Computed values

[r2SCAN meta-GGA] beta-YF3-type ytterbium fluoride (010), 6.8 Å thick film: surface energy = 0.60 J/m²
[r2SCAN meta-GGA] hafnium zirconium vanadium sulfide HfZrVS6, In replacing vanadium in a sheet, 1 in every 4 substituted: work function = 6.49 eV